Computed values

According to r²SCAN with HSE06 band edges + a hydrogenic model with r²SCAN's band mass, P on Si's site in 3C-SiC in F-43m (in the growth that favours it most, with chemical potentials relative to the elements of 0 eV for P and -0.59 eV for Si) (remark: not checked against measurements) has a formation energy at the VBM for charge state 0 of 0.79 eV.
According to r²SCAN with HSE06 band edges, a molybdenum atom occupying a silicon lattice site (Mo_Si) in zircon-type HfSiO₄ (dopant-favourable growth limit, (Δμ_Mo, Δμ_Si) = (-2.09, -5.05) eV with respect to the elements) (remark: not checked against measurements) has a formation energy at the VBM for charge state +2 of -3.96 eV, a formation energy at the VBM for charge state +1 of -0.97 eV, a formation energy at the VBM for charge state 0 of 2.81 eV, a formation energy at the VBM for charge state -1 of 8.04 eV, a formation energy at the VBM for charge state -2 of 14.53 eV and a formation energy at the VBM for charge state -3 of 20.62 eV.
At the r²SCAN with HSE06 band edges level, a boron atom occupying a gallium lattice site (B_Ga) in alpha-Ga₂O₃ (dopant-favourable growth limit, (Δμ_B, Δμ_Ga) = (-1.53, -0.17) eV with respect to the elements) (remark: not checked against measurements) shows a formation energy at the VBM for charge state +3 of -0.98 eV, a formation energy at the VBM for charge state 0 of 1.75 eV and a formation energy with the Fermi level at midgap of 1.75 eV.
According to HSE, an indium atom occupying an arsenic lattice site (In_As) in monoclinic As₂Se₃ in P2₁/c (3-fold Se-coordinated 4e site, d_avg = 2.42 Å, each μ fixed at its elemental-phase value) (remark: a lower state may be missing; not checked against measurements) has a formation energy at the VBM for charge state -1 of 1.40 eV and a formation energy at the VBM for charge state -2 of 3.33 eV.
At the HSE level, the ruthenium interstitial (Ruᵢ) in YAG (Y₃Al₅O₁₂) (μi = μi(pure element) for every species) (remark: a lower state may be missing; an unsure finite-size correction; a hybrid suits this metal reservoir poorly; not checked against measurements) shows a formation energy at the VBM for charge state +5 of -4.76 eV.
At the r²SCAN with HSE06 band edges level, a hydrogen atom occupying a phosphorus lattice site (H_P) in zinc-blende BP in F4̄3m (dopant-favourable growth limit, (Δμ_H, Δμ_P) = (-0.71, -0.7) eV with respect to the elements) (remark: the defect may not keep this charge in a larger cell; an unsure finite-size correction; not checked against measurements) shows a formation energy at the VBM for charge state -2 of 9.19 eV.
At the r²SCAN with HSE06 band edges level, the arsenic interstitial (Asᵢ) in monoclinic Hf1 O4 Zr1 in P2₁ (atomically ordered alloy, growth limit most favourable to defect formation, arsenic chemical potential of 0 eV measured from the element) (remark: a lower state may be missing; the guest may have taken a host atom's site; not checked against measurements) shows a formation energy at the VBM for charge state -3 of 18.23 eV.
At the r²SCAN with HSE06 band edges level, a gadolinium atom occupying a niobium lattice site (Gd_Nb) in B-Nb₂O₅ in C2/c (dopant-favourable growth limit, (Δμ_Gd, Δμ_Nb) = (-8.83, -7.36) eV with respect to the elements) (remark: the guest's 4f shell is frozen; not checked against measurements) shows a formation energy at the VBM for charge state 0 of 4.70 eV, a formation energy at the VBM for charge state -2 of 6.96 eV and a formation energy with the Fermi level at midgap of 2.90 eV.
At the r²SCAN with HSE06 band edges level, a zirconium atom occupying a silicon lattice site (Zr_Si) in tetragonal Ge1 Si3 in P4̄m2 (chemically ordered alloy, 2g lattice site, coordination shell of 2 Si and 2 Ge with mean radius 2.38 Å, chemical potential limit most favourable to the defect (Zr: -1.99 eV, Si: 0 eV, pure elements taken as zero)) (remark: not converged with the cell's size; not checked against measurements) shows a formation energy at the VBM for charge state -1 of 5.05 eV.
At the HSE level, the cobalt interstitial (Coᵢ) in cubic Mg1 O1 in Fm3̄m (μi = μi(pure element) for every species) (remark: a lower state may be missing; a hybrid suits this metal reservoir poorly; not checked against measurements) shows a formation energy at the VBM for charge state -1 of 15.12 eV.
At the r²SCAN+rVV10 with HSE06 band edges level, a gallium atom occupying an antimony lattice site (Ga_Sb) in orthorhombic Sb₂Se₃ (Wyckoff position 4c, coordinated by 5 Se at an average distance of 2.84 Å, most favourable growth conditions, Δμ_Ga = -1.02 eV and Δμ_Sb = 0 eV relative to the elemental phases) (remark: not checked against measurements) shows a formation energy at the VBM for charge state 0 of 0.73 eV and a formation energy with the Fermi level at midgap of 0.73 eV.
According to r²SCAN with HSE06 band edges + a hydrogenic model with r²SCAN's band mass, the silicon interstitial (Siᵢ) in tausonite (SrTiO₃) (at the chemical-potential limit giving the lowest formation energy, Δμ(Si) = -0.34 eV (elemental reference)) (remark: a lower state may be missing; not checked against measurements) has a formation energy at the VBM for charge state +3 of -4.80 eV, a formation energy at the VBM for charge state +2 of -1.48 eV, a formation energy at the VBM for charge state +1 of 1.85 eV and a formation energy at the VBM for charge state 0 of 5.18 eV.
According to r²SCAN with HSE06 band edges, a hafnium atom occupying an aluminum lattice site (Hf_Al) in alpha-Al₂O₃ in R3̄c (dopant-favourable growth limit, (Δμ_Hf, Δμ_Al) = (-0.85, -0.35) eV with respect to the elements) (remark: not checked against measurements) has a formation energy at the VBM for charge state +1 of -2.85 eV, a formation energy at the VBM for charge state 0 of 4.03 eV, a formation energy at the VBM for charge state -1 of 11.65 eV, a formation energy at the VBM for charge state -2 of 19.72 eV, a formation energy at the VBM for charge state -3 of 27.86 eV and a formation energy with the Fermi level at midgap of 1.21 eV.
According to r²SCAN+rVV10 with HSE06 band edges + a hydrogenic model with r²SCAN's band mass, a selenium atom occupying a phosphorus lattice site (Se_P) in zinc-blende InP in F4̄3m (dopant-favourable growth limit, (Δμ_Se, Δμ_P) = (-1.31, -0.71) eV with respect to the elements) (remark: not checked against measurements) has a formation energy at the VBM for charge state 0 of 0.61 eV.
At the r²SCAN with HSE06 band edges level, interstitial Al in anatase TiO2 in I41/amd (in the growth that favours it most, with chemical potentials relative to the elements of -2.28 eV for Al) (remark: a lower state may be missing; not checked against measurements) shows a formation energy at the VBM for charge state +3 of -10.11 eV and a formation energy with the Fermi level at midgap of -4.66 eV.
According to r²SCAN with HSE06 band edges, a hafnium atom occupying a niobium lattice site (Hf_Nb) in trigonal LiNbO₃ (dopant-favourable growth limit, (Δμ_Hf, Δμ_Nb) = (-9.21, -7.72) eV with respect to the elements) (remark: not checked against measurements) has a formation energy at the VBM for charge state +3 of -1.07 eV, a formation energy at the VBM for charge state +2 of 0.07 eV, a formation energy at the VBM for charge state +1 of 1.25 eV, a formation energy at the VBM for charge state -1 of 3.18 eV and a formation energy with the Fermi level at midgap of 0.66 eV.
According to r²SCAN with HSE06 band edges, an indium atom occupying a gallium lattice site (In_Ga) in hexagonal GaN (dopant-favourable growth limit, (Δμ_In, Δμ_Ga) = (0, -0.27) eV with respect to the elements) (remark: not checked against measurements) has a formation energy at the VBM for charge state 0 of 1.25 eV and a formation energy with the Fermi level at midgap of 1.25 eV.
According to HSE, a silicon atom occupying an oxygen lattice site (Si_O) in LiNbO3-type LiTaO₃ (μi = μi(pure element) for every species) (remark: not checked against measurements) has a formation energy at the VBM for charge state +4 of -8.63 eV, a formation energy at the VBM for charge state +2 of 0.17 eV, a formation energy at the VBM for charge state 0 of 9.60 eV and a formation energy at the VBM for charge state -2 of 19.14 eV.
At the r²SCAN+rVV10 with HSE06 band edges level, interstitial Si in alpha-As2Te3 in C2/m (in the growth that favours it most, with chemical potentials relative to the elements of -0.28 eV for Si) (remark: a lower state may be missing; not checked against measurements) shows a formation energy at the VBM for charge state +4 of 0.30 eV, a formation energy at the VBM for charge state +2 of 0.30 eV and a formation energy with the Fermi level at midgap of 1.06 eV.
According to r²SCAN with HSE06 band edges + a hydrogenic model with r²SCAN's band mass, the sodium interstitial (Naᵢ) in zinc-blende CdS (at the chemical-potential limit giving the lowest formation energy, Δμ(Na) = -1.21 eV (elemental reference)) (remark: a lower state may be missing; not checked against measurements) has a formation energy at the VBM for charge state 0 of 1.11 eV.
According to r²SCAN with HSE06 band edges, a tantalum atom occupying a germanium lattice site (Ta_Ge) in zinc-blende GeSi (dopant-favourable growth limit, (Δμ_Ta, Δμ_Ge) = (-1.38, 0) eV with respect to the elements) (remark: not checked against measurements) has a formation energy at the VBM for charge state +1 of 4.61 eV, a formation energy at the VBM for charge state 0 of 4.69 eV, a formation energy at the VBM for charge state -1 of 5.24 eV, a formation energy at the VBM for charge state -2 of 6.83 eV and a formation energy with the Fermi level at midgap of 4.69 eV.
At the r²SCAN with HSE06 band edges level, a rhenium atom occupying a tantalum lattice site (Re_Ta) in B-Ta₂O₅ (dopant-favourable growth limit, (Δμ_Re, Δμ_Ta) = (-0.71, -5.53) eV with respect to the elements) (remark: the defect may not keep this charge in a larger cell; not checked against measurements) shows a formation energy at the VBM for charge state -4 of 17.09 eV.
At the HSE level, a nitrogen atom occupying an oxygen lattice site (N_O) in tetragonal BaTiO₃ (substitutional on Wyckoff site 2c, surrounded by 2 titanium atoms at a mean 1.99 Å, atoms taken from and returned to the pure elements) (remark: the perfect host is probably unstable at 0 K; an unsure finite-size correction; not checked against measurements) shows a formation energy at the VBM for charge state +5 of -1.35 eV.
According to r²SCAN with HSE06 band edges, S on Si's site in β-MoSi2 in P6222 (in the growth that favours it most, with chemical potentials relative to the elements of -1.29 eV for S and -0.49 eV for Si) (remark: an unsure finite-size correction; the defect may not keep this charge in a larger cell; not checked against measurements) has a formation energy at the VBM for charge state -4 of 5.77 eV.
At the HSE level, a rhodium atom occupying a silicon lattice site (Rh_Si) in beta-Si₃N₄ (μi = μi(pure element) for every species) (remark: a hybrid suits this metal reservoir poorly; not checked against measurements) shows a formation energy at the VBM for charge state -4 of 22.18 eV.
At the r²SCAN+rVV10 with HSE06 band edges + a hydrogenic model with r²SCAN's band mass level, the zinc interstitial (Znᵢ) in CdI2-type HfS₂ (at the chemical-potential limit giving the lowest formation energy, Δμ(Zn) = -0.1 eV (elemental reference)) (remark: a lower state may be missing; not checked against measurements) shows a formation energy at the VBM for charge state +1 of -0.70 eV and a formation energy at the VBM for charge state 0 of 1.12 eV.
At the r²SCAN with HSE06 band edges level, interstitial F in ZrO2 in Pca21 (in the growth that favours it most, with chemical potentials relative to the elements of -2.82 eV for F) (remark: a lower state may be missing; not checked against measurements) shows a formation energy at the VBM for charge state 0 of 2.55 eV, a formation energy at the VBM for charge state -1 of 3.91 eV and a formation energy with the Fermi level at midgap of 1.16 eV.
At the r²SCAN+rVV10 with HSE06 band edges level, Br on O's site in alpha-SnO in P4/nmm (in the growth that favours it most, with chemical potentials relative to the elements of -1.25 eV for Br and -2.93 eV for O) (remark: an unsure finite-size correction; not converged with the cell's size; not checked against measurements) shows a formation energy at the VBM for charge state +1 of 2.67 eV and a formation energy with the Fermi level at midgap of 2.81 eV.
According to r²SCAN+rVV10 with HSE06 band edges, the silicon interstitial (Siᵢ) in cubic Al1 As4 In3 in P4̄3m (atomically ordered alloy, growth limit most favourable to defect formation, silicon chemical potential of 0 eV measured from the element) (remark: a lower state may be missing; not checked against measurements) has a formation energy at the VBM for charge state +3 of 1.79 eV, a formation energy at the VBM for charge state +2 of 1.71 eV, a formation energy at the VBM for charge state 0 of 3.62 eV, a formation energy at the VBM for charge state -1 of 5.29 eV and a formation energy with the Fermi level at midgap of 2.74 eV.
According to r²SCAN+rVV10 with HSE06 band edges, the cobalt interstitial (Coᵢ) in alpha-GeTe (at the chemical-potential limit giving the lowest formation energy, Δμ(Co) = -0.57 eV (elemental reference)) (remark: a lower state may be missing; not checked against measurements) has a formation energy at the VBM for charge state +2 of 1.73 eV, a formation energy at the VBM for charge state +1 of 1.50 eV, a formation energy at the VBM for charge state 0 of 1.96 eV, a formation energy at the VBM for charge state -1 of 2.31 eV, a formation energy at the VBM for charge state -3 of 3.84 eV and a formation energy with the Fermi level at midgap of 1.86 eV.
According to r²SCAN with HSE06 band edges + a hydrogenic model with r²SCAN's band mass, interstitial As in rutile GeO2 in P42/mnm (in the growth that favours it most, with chemical potentials relative to the elements of 0 eV for As) (remark: a lower state may be missing; not checked against measurements) has a formation energy at the VBM for charge state 0 of 8.89 eV.
At the HSE level, the platinum interstitial (Ptᵢ) in wurtzite AlN in P6₃mc (μi = μi(pure element) for every species) (remark: a lower state may be missing; not converged with the cell's size; a hybrid suits this metal reservoir poorly; not checked against measurements) shows a formation energy at the VBM for charge state -2 of 17.75 eV.